Computed values

Calculations on O₂ occupying one S site in an unsupported 1T-phase SnS₂ monolayer with rev-vdW-DF2 yield a thermodynamically stable charge state with the Fermi level at mid-gap of 0.00 e.
With RPBE on rescaled rev-vdW-DF2 geometries, we obtain for one Mo dopant at a first-layer Pd lattice site of the Pd(100) slab (remark: the same calculation in rev-vdW-DF2 missed its lab check on pure metals) a Mo-for-Pd substitution energy vs. solid molybdenum and palladium of -0.17 eV and a segregation energy relative to the equivalent site 3.9 Å below the surface (negative if this site is favored) of 0.98 eV.
Calculations on oxygen atom at a regular site near the amorphous SiO₂/amorphous InGaZnO₄ interface, structural model 2 (0.5 Å into the amorphous InGaZnO4 from interface 1, total charge +1, reaction: O-H → H on another O, sought towards the channel's middle) with r²SCAN (remark: one path at one site in one model; may include a change elsewhere in the stack; not checked against measurements) yield an activation energy of the forward reaction of 0.38 eV, a reverse barrier of 0.38 eV and a reaction energy of 0.00 eV.
With ωB97M-V//PBE0-D3(BJ), we obtain for the gas-phase reaction Ti(OiPr)4 → Ti(OH)(OiPr)3 + propene (remark: not checked against measurements) a ΔrH(298 K) of 71.6 kJ mol⁻¹, a ΔrG (298 K, 1 bar) of 15 kJ mol⁻¹, a ΔrG (500 K, 1 bar) of -26 kJ mol⁻¹ and a ΔrG (700 K, 1 bar) of -68 kJ mol⁻¹.
With r²SCAN, we obtain for Se at the fcc Cu Σ5 (310)[001] symmetric tilt GB (one segregated atom for every 0.81 nm² of boundary) (remark: only its sign was checked against measurements) a change in ideal work of separation per segregant atom, Rice-Wang thermodynamic model, segregant remaining at its as-fractured site (negative if embrittling) of -1.90 eV and a ΔW_sep (solute at its as-cleaved surface site) of -0.38 J/m².
Calculations on a vacancy–Mg defect pair (VIn–MgIn) in bixbyite indium sesquioxide (#206) (charge 0, spin 1, on the In site with 6 O at a mean 2.18 Å and the In site with 6 O at a mean 2.19 Å, about C1 symmetry, nucleus: In with 5 O at 2.09 to 2.16 Å, 2.97 Å from the atom with the most spin) with DD-PBE0 on HSE06 geometries yield a ¹¹⁵In nuclear quadrupole coupling constant of 324 MHz and a Voronoi spin population of the atom of 0.001 electrons.
With ωB97M-V//ωB97X-D3(BJ), we obtain for the gas-phase reaction e + Ge(OH)₂ → OH⁺ + Ge(OH) + 2e (remark: not checked against measurements) a thermochemical threshold at 0 K of 17.49 eV.
With r²SCAN, we obtain for a H–N defect pair (Hᵢ–N_O) in monoclinic zirconium oxide (+2 charge state, on the oxygen site with 3 zirconium neighbors between 2.05 and 2.16 Å) a QTAIM charge of a single O atom 4.2 Å away from the defect centre of -1.35 e, a QTAIM charge of a single O atom 4.8 Å away from the defect centre of -1.34 e and a QTAIM charge of a single O atom 4.9 Å away from the defect centre of -1.34 e.
With B3LYP-D4/C-PCM with no outer waters, we obtain for [Ni(C₂H₇NO)₂(H₂O)₂]2+ in water (octahedral, triplet, ligand bound by 2 alcohol OH and 2 amine N, protonated at coordinated alcohol O ×2; ligand, in any protonation state: ethanolamine) an O–H bond length of the H with the most positive partial charge of 0.971 Å, a zero-point energy correction of 664.4 kJ mol⁻¹ and a number of atoms directly bonded to the nickel atom of 6.
With LC-ωPBE-D3(BJ)/SMD//B3LYP-D4, we obtain for Hf-O bond breaking by H₂PO₄⁻(aq) in HfO₂ modeled as a Hf(OH)₃-OHf(OH)₃ cluster (3 added explicit waters, c(etchant) = 1 mol/L, via initial addition of the new group to the metal) (remark: this method missed its lab check; the change with temperature is unreliable; the metal has fewer neighbors than in many solids, so may react far more easily than its film; the metal may hold too few waters; ωB97M-V's barriers on metals are below measured ones; forms with a further bridge, which can be much lower, were left out) a base-10 logarithm of the per-bond Eyring rate in s⁻¹ at 80 °C and an etchant concentration of 1 mol L⁻¹ of 2.1 and a base-10 logarithm of the per-bond Eyring rate in s⁻¹ at 160 °C and an etchant concentration of 1 mol L⁻¹ of 3.8.
With RPBE//rev-vdW-DF2, we obtain for the reaction Ti(NH2)CpCl3* → Ti(HCl)Cp(NH)Cl2* on N/Ti-terminated TiN(100) (remark: no saddle, and the path may rise further; a reactant or product has no intact minimum) an energy barrier of the proposed pathway from the adsorbed reactant of 2.39 eV.
With r²SCAN+rVV10, we obtain for an O atom (in C10H25HfN2O; bonded to C and Hf; accepting an H bond from O) of the adsorbed product of the step O-Hf(NEtMe)3* + tBuOH → O-Hf(NEtMe)2(OtBu)* + HNEtMe (earlier: Hf(NEtMe)4 binds at O-H and loses NEtMe as HNEtMe) on low-cristobalite SiO₂ (101) facet terminated by single silanols at 4.9/nm² (surface coverage 0.61 nm⁻²) (remark: the product may have lower forms) an O–C bond length of 1.44 Å, an O–Hf bond length of 2.00 Å, a H-to-acceptor distance in the hydrogen bond received from oxygen of 1.68 Å and a vertical offset Δz from the highest non-H atom of the pre-adsorption surface of 1.4 Å.